Computed values

BeCuPt in Cmcm was studied in anisotropic Eliashberg theory in r2SCAN, where its r2SCAN superconducting critical temperature from the anisotropic Eliashberg equations equals 0.0 K.
Within anisotropic Eliashberg theory in r2SCAN, D023-Ga₃Zr is found to have a r2SCAN superconducting critical temperature from the anisotropic Eliashberg equations of 0.0 K.